Simulation summary

formula; system; method; shortest bond length between an O atom of the adsorbate and an Ru atom of the surface [Å]
BuPO3H2 adsorbed on Ru(0001), with a quarter layer of O in hcp hollows (2×2); non-dissociative adsorption, θ = 0.57 nm⁻²; rev-vdW-DF2; 2.09